Simulation summary

crystal & space group & system & observed & method & remark & result \\
\hline
Hf3O & P6_322 & N_O, on 1 of 6 sublattice sites & - & SG4 & - & density of states within about 0.4 eV of the Fermi level 0.573 states/eV per atom \\
TiGa6AlAs8 & P1 & intermediate pair & - & r2SCAN & doubtful: the reference from which the result counts may be unsound & interaction energy of the pair (negative for attraction) -0.237 eV \\
Mg2Pd3Sn & P-3m1 & (10-10) face, slab thickness = 3.9 Å & - & HSE06 & - & calculated band gap 0.00 eV \\
Mn2CoZn & P4mm & - & - & PBEsol+DMFT & - & largest lasting moment of a d shell in the paramagnet 1.897 μB; largest instantaneous moment of a d shell 2.620 μB \\
TiRuZn & I4mm & V_Zn^{0}, 27-atom supercell, referenced to the pure elements & - & MACE-MPA-0 (machine-learned potential) & - & formation energy 1.97 eV \\
Cd2HgTe3 & C2 & Cd_i^{0}, 24-atom supercell, referenced to the pure elements & - & r2SCAN+SOC & doubtful: it includes the strain energy of another functional's geometry & formation energy 0.89 eV \\
ScAl3N4 & P3m1 & Si_Al (site 4 of 6), on 1 of 18 sublattice sites & - & HSE06 & doubtful: it includes the strain energy of another functional's geometry & substitution energy 2.08 eV \\
Cd3Zn2S2Se3 & R3m & (11-20) face, slab thickness = 8.2 Å & - & HSEsol & - & calculated band gap 2.51 eV \\
Co3Si & P6_3/mmc & - & - & HSE06 & - & density of states within about 0.4 eV of the Fermi level 0.502 states/eV per atom \\
La3Pt2NiIn3 & P31m & V_Pt^{0}, 27-atom simulation cell & - & rev-vdW-DF2 & - & density of states within about 0.4 eV of the Fermi level 0.725 states/eV per atom \\
Rb2NiSb2 & Cmcm & (100) surface, 11.0 Å film & - & LDA & - & work function 3.14 eV \\
chalcopyrite BeGeAs2 & - & - & - & HSE06 & - & calculated smallest direct gap 1.697 eV \\
RuCo2Ag & P3m1 & (11-20) surface, 6.6 Å film & - & r2SCAN & - & calculated band gap 0.00 eV \\
ScRh3B4 & P6_3/m & V_Rh^{0}, 32-atom supercell, referenced to the pure elements & - & r2SCAN & - & formation energy 3.45 eV \\
RbKMnF6 & F-43m & neutral K vacancy, 36-atom cell, from the pure elements & - & r2SCAN & - & formation energy 7.11 eV \\
Nb2Si & I4/mcm & (101) face, slab thickness = 7.8 Å & - & r2SCAN & - & surface energy 2.50 J/m² \\
VMnRuZn & F-43m & (110) face, slab thickness = 4.2 Å & - & r2SCAN & doubtful & surface energy 1.84 J/m² \\
Ca2NiC2 & P-3m1 & (010) surface, 6.6 Å film & - & vdW-DF-C09 & doubtful: it includes the strain energy of another functional's geometry & surface energy 1.07 J/m² \\
Zr2Ge & - & (100) film, about 10 Å thick & - & PBEsol & - & density of states within about 0.2 eV of the Fermi level 1.122 states/eV per atom \\
LaPd4Sn2 & P4_2/mnm & - & - & PBEsol & without LO-TO splitting & highest zone-center phonon frequency 213 cm⁻¹ \\
B2 CoGa & - & Re_Co, on 1 of 16 sublattice sites & - & PBEsol+DMFT & - & largest lasting moment of a d shell in the paramagnet 0.205 μB; largest instantaneous moment of a d shell 1.374 μB \\
zirconium trisulfide & P2_1/m & ultrathin sheet, 2 ML & bulk ZrS3 (ZrSe3 type, P21/m): smallest direct gap 2.57 eV (single crystal, E perpendicular to b, optical absorption) & PBEsol & - & calculated smallest direct gap 0.999 eV \\
MoTe2 & P-6m2 & sheet, 2 layers & MoTe2 (phase not stated): optical gap 1.1 eV (monolayer, A-exciton energy) & HSE12 & - & calculated band gap 1.61 eV \\
AlB2N2P & I-4m2 & - & - & HISS & - & calculated band gap 2.62 eV \\